First-principles data

We ran r²SCAN on Ag2HfTeO6 (R3) and found that its mean electron mass is 0.36 electron masses.
We ran PBEsol on CrPd9Ag2 (P4/mmm) (spins alternating (110) planes) and found that its volume is 15 Å³ per atom.
We ran HSE06+D3(BJ) on Ca3Fe2O5Br2 (I4/mmm) and found that its net moment is 0.8 μB per atom.
When Cd2Pb3S3Se2 (Imm2) is calculated with r²SCAN, the volume is 33 Å³ per atom.
When BaSrZn2 (R3m) is calculated with LDA, the density of states within about 0.2 eV of the Fermi level is 0.853 states/eV per atom and the mean Fermi velocity is 2.719 10⁵ m/s.
When perovskite LaInO3 (+2.4% biaxial strain parallel to (001), zero out-of-plane strain) is calculated with PET-OMAD-S (machine-learned potential), the energy relative to the unstrained cell is 14.63 meV/atom and the mean in-plane stress, positive in tension is 6.497 GPa.
In the lab, B (phase not stated) shows a band gap of 1.55 eV (298 K). We ran LDA on α-rhombohedral B and found that its theoretical band gap is 1.5 eV.
We ran rVV10 on Cr2OSBr2 (Pmmn) and found that its volume is 21 Å³ per atom.
When YScCu2O4 (P-3m1) (biaxially strained by -1.2% in the (0001) plane) is calculated with r²SCAN (remark: doubtful), the hole mass (harmonic mean over directions) is 5.129 m_e.
When Ti2VSn (P42/mmc) is calculated with PET-OMat-S (machine-learned potential), the energy of formation is -0.2 eV per atom.
When NiAgRh5 (R3m) (on the lattice of NiAgCu5) is calculated with r²SCAN, the mean distance to the nearest neighbour is 2.531 Å and the mean distance from the Rh site to its 12 nearest neighbours is 2.590 Å.
We ran SevenNet-0 (machine-learned potential) on CaTiBr5 (C2/c) and found that its energy of formation is -1.6 eV per atom.
When CH3Cl3Sn (Pnma) (at p = 1 GPa) is calculated with rSCAN, the theoretical band gap is 4.3 eV.
When Ti4PdPtNi2Si4 (Pm) (lattice parameters set to Hf4PdPtNi2Si4 values) is calculated with r²SCAN, the hole mass (harmonic mean over directions) is 1.079 m_e.
We ran HSEsol+SOC on C4H10NO5Re (Pca21) (at p = 0.5 GPa) (remark: doubtful) and found that its hole mass (harmonic mean over directions) is 7.779 m_e.
When La2Pt5Si2 (P4/mmm) is calculated with PET-OMat-S (machine-learned potential), the energy of formation is -1.0 eV per atom.
We ran PBEsol on NiB2O4 (C2/c) (two-up, two-down spin sequence) and found that its mean distance to the nearest neighbour is 1.546 Å.
When Zr2Sc4FeAs2 (Amm2) is calculated with SevenNet-0 (machine-learned potential) (remark: doubtful: it relaxed to a cell whose proportions differ from the given one's by over 8%), the shear modulus (Hill average) is 24.68 GPa, the Young's modulus (Hill average) is 68.18 GPa, the Poisson's ratio (Hill average) is 0.381, the longitudinal speed of sound in a polycrystal is 4.878 km/s, the transverse speed of sound in a polycrystal is 2.138 km/s and the elastic Debye temperature is 267.4 K.
We ran r²SCAN on HfHgS2 (R-3m) and found that its energy of formation is -1.4 eV per atom.
We ran WC on Co6TiSi4 (P-6m2) and found that its density of states within about 0.4 eV of the Fermi level is 0.750 states/eV per atom.
We ran r²SCAN on Ag6InSb (I4/mmm) (remark: without LO-TO splitting) and found that its top optical phonon is 134 cm⁻¹.
When Ta2WFe (P4/mmm) (ferromagnetic order) is calculated with PBEsol, the lattice constant a is 3.144 Å, the lattice constant c is 6.193 Å, the density is 16.32 g/cm³ and the mean distance to the nearest neighbour is 2.693 Å.
When W2VS3Se3 (Cm) (biaxially strained by +1.5% in the (100) plane) is calculated with PBEsol+DMFT, the largest lasting moment of a d shell in the paramagnet is 0.355 μB, the largest instantaneous moment of a d shell is 1.819 μB and the mass enhancement of the quasiparticles is 1.238.
When Pb2SnTi3O9 (P4/mmm) (at p = 6 GPa) is calculated with HSE06, the theoretical smallest direct gap is 2.297 eV.
We ran vdW-DF-cx on Zr2CrWTa4C8 (P-1) (biaxially strained by +3% in the (001) plane) and found that its theoretical band gap is 0.0 eV.
We ran PBEsol on CaLa5S8 (I-4) and found that its volume is 23 Å³ per atom.
We ran SCC-DFTB+LJ (tight binding) on C14H8N2 (P21) (at p = 1.5 GPa) (remark: doubtful: this method may have relaxed the cell to another structure than the given one) and found that its hole mass (harmonic mean over directions) is 6.488 m_e.
We ran r²SCAN on CdPb2SnS4 (C2/m) (lattice parameters set to MgPb2SnS4 values) and found that its shear modulus (Hill average) is 27.91 GPa, its Young's modulus (Hill average) is 73.55 GPa, its Poisson's ratio (Hill average) is 0.318, its longitudinal speed of sound in a polycrystal is 3.948 km/s and its transverse speed of sound in a polycrystal is 2.042 km/s.
We ran PBEsol on Ag2InBi2 (P21/m) and found that its volume is 25 Å³ per atom.
We ran HSE06 on GdTe2 (P4/nmm) (ε_[001] = +2%, uniaxial) and found that its theoretical band gap is 0.0 eV.
We ran LDA on ordered HgSe0.75S0.25 (Cc) (remark: doubtful: it includes the strain energy of another functional's geometry) and found that its energy of formation is -0.2 eV per atom.
We ran MACE-MPA-0 (machine-learned potential) on La3Sb2Te (P-3m1) and found that its volume is 35 Å³ per atom.